wurtzite AlN, Al vacancy (V_Al), charge 0, spin 3/2, about C3v symmetry, nucleus: N with 3 Al at 1.86 to 1.88 Å, with the most spin, mean of 3 alike by HSE06 → ¹⁴N Fermi contact hyperfine constant 10.5 MHz, ¹⁴N anisotropic hyperfine constant b (A∥ = a + 2b) 10.8 MHz, e²Qq/h (¹⁴N) 4.70 MHz, asymmetry of the EFG tensor 0.03, Voronoi spin population of the atom 0.709 electrons, atomic s spin population ρs (PAW sphere) 0.020 electrons
β-Si3N4, Al incorporated on the Si sublattice complexed with an O interstitial defect (Al_Si–O_i), charge 0, spin 1/2, about C1 symmetry, nucleus: N with 1 O at 1.44 Å, 2 Si at 1.78 to 1.81 Å and 1 Al at 1.99 Å, 1.44 Å from the atom with the most spin by DD-PBE0 on HSE06 geometries → ¹⁴N Fermi contact hyperfine constant 1.73 MHz, ¹⁴N anisotropic hyperfine constant b (A∥ = a + 2b) 3.43 MHz, e²Qq/h (¹⁴N) 5.55 MHz, Voronoi spin population of the atom 0.044 electrons
wurtzite GaN, gallium–nitrogen divacancy (V_Ga–V_N), charge +2, spin 1, about Cs symmetry, nucleus: N with 4 Ga at 1.94 to 1.95 Å, 3.0 Å from the atom with the most spin, mean of 2 alike by r2SCAN on HSE06 geometries (remark: in a test radical the isotropic part was over 25% off the all-electron value) → ¹⁴N Fermi contact hyperfine constant 2.20 MHz, ¹⁴N anisotropic hyperfine constant b (A∥ = a + 2b) 1.14 MHz
sinoite (Si2N2O), Al incorporated on the Si sublattice (Al_Si), charge +1, spin 1, about C1 symmetry, nucleus: N with 2 Si at 1.76 to 1.77 Å and 1 Al at 1.90 Å, with the most spin, mean of 2 alike by DD-PBE0 on HSE06 geometries → ¹⁴N Fermi contact hyperfine constant 13.1 MHz, ¹⁴N anisotropic hyperfine constant b (A∥ = a + 2b) 18.9 MHz, e²Qq/h (¹⁴N) 4.88 MHz, Voronoi spin population of the atom 0.809 electrons
hexagonal BN, C incorporated on the N sublattice (C_N), at the measured lattice, charge 0, spin 1/2, about D3h symmetry, nucleus: N with 3 B at 1.44 to 1.45 Å, 4.35 Å from the atom with the most spin, mean of 3 alike by HSE06 → ¹⁴N Fermi contact hyperfine constant 0.34 MHz, ¹⁴N anisotropic hyperfine constant b (A∥ = a + 2b) 0.36 MHz, e²Qq/h (¹⁴N) 0.10 MHz, asymmetry of the EFG tensor 0.05, Voronoi spin population of the atom 0.007 electrons, PAW-sphere p spin population of the atom 0.005 electrons
monoclinic Ga2O3, N incorporated on the O sublattice complexed with N incorporated on the O sublattice (N_O–N_O), charge +1, spin 1/2, on the O site with 3 Ga at a mean 1.87 Å and the O site with 3 Ga at a mean 1.87 Å, about C2h symmetry, nucleus: N with 1 N at 1.37 Å and 3 Ga at 1.97 to 2.30 Å, part of the defect and with the most spin, mean of 2 alike by r2SCAN on HSE06 geometries (remark: this charge is never the stable one; in a test radical the isotropic part was over 25% off the all-electron value) → ¹⁴N Fermi contact hyperfine constant 26.2 MHz, ¹⁴N anisotropic hyperfine constant b (A∥ = a + 2b) 19.7 MHz